According to r2SCAN, Fe4Pt5Ni (P4/mmm) (at 1.5 GPa) has a R at 589 nm of 60.61 %, a n at 589 nm of 3.656, a k at 589 nm of 3.930, a n at 193 nm of 1.294 and a k at 193 nm of 1.733.

According to r2SCAN, Ti₆Al₂O (P3̄m1) has a R at 589 nm of 54.85 %, a n at 589 nm of 3.068, a k at 589 nm of 3.261, a n at 193 nm of 1.555 and a k at 193 nm of 1.763.

According to PBEsol, USb₂ (P4/nmm) (+0.5% uniaxial strain along [100]) has a R at 589 nm of 54.14 %, a n at 589 nm of 3.550, a k at 589 nm of 3.203, a n at 193 nm of 1.293 and a k at 193 nm of 2.759.

At the LDA level, Hf₄ZrRh (P4/mmm) (-0.5% uniaxial strain along [001]) shows a R at 589 nm of 56.17 %, a n at 589 nm of 3.252, a k at 589 nm of 3.406, a n at 193 nm of 1.199 and a k at 193 nm of 2.294.

According to r2SCAN, NiPt (Amm2) (+1% uniaxial strain along [001]) has a R at 589 nm of 67.83 %, a n at 589 nm of 2.572, a k at 589 nm of 4.384, a n at 193 nm of 1.293 and a k at 193 nm of 1.615.

At the r2SCAN level, Cr₂Ir₂CoNi (Pm) shows a R at 589 nm of 69.95 %, a n at 589 nm of 4.297, a k at 589 nm of 5.398, a n at 193 nm of 1.004 and a k at 193 nm of 2.394.

At the r2SCAN level, V₅RhCd₂ (P4̄m2) shows a R at 589 nm of 60.85 %, a n at 589 nm of 3.163, a k at 589 nm of 3.872, a n at 193 nm of 1.036 and a k at 193 nm of 2.077.

According to PBEsol, MnFe₄Co₄Ni (P4mm) has a R at 589 nm of 67.29 %, a n at 589 nm of 3.128, a k at 589 nm of 4.605, a n at 193 nm of 1.184 and a k at 193 nm of 1.880.

At the MGGAC level, Ru₂Pd₃Pt₃ (C222) shows a R at 589 nm of 75.93 %, a n at 589 nm of 2.736, a k at 589 nm of 5.614, a n at 193 nm of 0.955 and a k at 193 nm of 1.787.

At the r2SCAN level, Ti₅VC₆ (C2/m) (on the lattice of Hf5VC6) shows a R at 589 nm of 53.35 %, a n at 589 nm of 4.068, a k at 589 nm of 3.033, a n at 193 nm of 1.365 and a k at 193 nm of 2.432.

At the r2SCAN level, MgZn₃Se₂Te₂ (Cmmm) (on the lattice of MgCd3Se2Te2) shows a R at 589 nm of 38.01 %, a n at 589 nm of 3.986, a k at 589 nm of 0.928, a n at 193 nm of 1.296 and a k at 193 nm of 1.759.

According to PBEsol, ZrNbCN (Pmma) (+1% biaxial strain in the (001) plane, other dimensions held) has a R at 589 nm of 35.95 %, a n at 589 nm of 2.476, a k at 589 nm of 1.839, a n at 193 nm of 2.104 and a k at 193 nm of 2.259.

According to r2SCAN, Zr₃NbAl₂N₂ (P3m1) has a R at 589 nm of 48.42 %, a n at 589 nm of 3.576, a k at 589 nm of 2.606, a n at 193 nm of 1.905 and a k at 193 nm of 2.068.

At the TM level, ZrOTe (P6₃mc) shows a R at 589 nm of 39.59 %, a n at 589 nm of 3.706, a k at 589 nm of 1.546, a n at 193 nm of 1.836 and a k at 193 nm of 2.111.

At the SOGGA level, TaFeGa₅ (P4/mmm) shows a R at 589 nm of 52.67 %, a n at 589 nm of 3.298, a k at 589 nm of 3.066, a n at 193 nm of 1.382 and a k at 193 nm of 3.140.

At the r2SCAN level, Heusler MnCo₂Ge shows a R at 589 nm of 41.30 %, a n at 589 nm of 4.091, a n at 193 nm of 1.840 and a k at 193 nm of 1.784.

At the B3PW91 level, HgZn₇S₇Se (P3m1) shows a R at 589 nm of 17.21 %, a n at 589 nm of 2.416, a k at 589 nm of 0.073, a n at 193 nm of 2.845 and a k at 193 nm of 1.204.

At the PBEsol level, VCoNiSi₃ (R3m) (+2.25% uniaxial strain along [1-100], other dimensions held) (remark: doubtful: differences from other cells or methods may come from unequal k-meshes, smearings or other settings) shows a R at 589 nm of 51.68 %, a n at 589 nm of 4.559 and a k at 589 nm of 2.615.

At the PBEsol level, La₂Mg₅Si₃ (P4mm) shows a R at 589 nm of 55.00 %, a n at 589 nm of 3.357, a k at 589 nm of 3.295, a n at 193 nm of 0.718 and a k at 193 nm of 2.102.

At the MVS level, TiRu₂Ni₃Al₄ (P4mm) shows a R at 589 nm of 46.56 %, a n at 589 nm of 3.028, a k at 589 nm of 2.538, a n at 193 nm of 1.624 and a k at 193 nm of 2.039.

According to r2SCAN+D3(BJ), S (R3̄m) (at 1.5 GPa) has a R at 589 nm of 54.90 %, a n at 589 nm of 1.848, a k at 589 nm of 2.878, a n at 193 nm of 2.163 and a k at 193 nm of 0.381. Measurements on S (orthorhombic, Fddd) at ambient pressure find a refractive index of 2.04 (at 589 nm).

At the LDA level, Lu3ScSb4 (Pm-3m) (+3% uniaxial strain along [111]) shows a R at 589 nm of 44.32 %, a n at 589 nm of 3.599, a k at 589 nm of 2.169, a n at 193 nm of 1.535 and a k at 193 nm of 2.061.

According to r2SCAN+D4, AgAlTe₂ (Amm2) has a R at 589 nm of 27.97 %, a n at 589 nm of 3.189, a k at 589 nm of 0.401, a n at 193 nm of 1.478 and a k at 193 nm of 2.062.

According to r2SCAN, HfPdNiAl (P6̄m2) has a R at 589 nm of 38.22 %, a n at 589 nm of 3.036, a k at 589 nm of 1.835, a n at 193 nm of 1.521 and a k at 193 nm of 2.008.

According to r2SCAN, BaAg₂As₂ (I4/mmm) (+1.6% uniaxial strain along [001], other dimensions held) has a R at 589 nm of 38.14 %, a n at 589 nm of 2.912, a k at 589 nm of 1.877, a n at 193 nm of 1.385 and a k at 193 nm of 1.772.

At the MS-PBEl level, Ni₃Tl₂Se₂ (R3̄m) shows a R at 589 nm of 43.18 %, a n at 589 nm of 3.128, a k at 589 nm of 2.232, a n at 193 nm of 1.419 and a k at 193 nm of 2.232.

According to MVS, Sb₂S₂Se (Immm) has a R at 589 nm of 49.87 %, a n at 589 nm of 4.697, a k at 589 nm of 2.242, a n at 193 nm of 1.035 and a k at 193 nm of 1.619.

At the WC level, B19 TiPt (Pmma) shows a R at 589 nm of 48.83 %, a n at 589 nm of 3.428, a k at 589 nm of 2.681, a n at 193 nm of 1.498 and a k at 193 nm of 2.482.

According to rSCAN, RbKAg₂Cl₆ (P1̄) (at 8 GPa) has a R at 589 nm of 10.69 %, a n at 589 nm of 1.131, a k at 589 nm of 0.724, a n at 193 nm of 2.159 and a k at 193 nm of 0.249.

At the PBEsol level, AuAgNi₆In₄ (P3m1) shows a R at 589 nm of 49.61 %, a n at 589 nm of 2.330, a k at 589 nm of 2.722, a n at 193 nm of 1.298 and a k at 193 nm of 2.087.

According to PBEsol, SnGeGa4Se8 (R3m) (on the lattice of SnGeIn4Se8) has a R at 589 nm of 35.56 %, a n at 589 nm of 3.503, a k at 589 nm of 1.211, a n at 193 nm of 1.029 and a k at 193 nm of 1.909.

At the MS-B86bl level, YAu₂SnAl (P4/nmm) (remark: doubtful) shows a R at 589 nm of 52.05 % and a k at 589 nm of 3.009.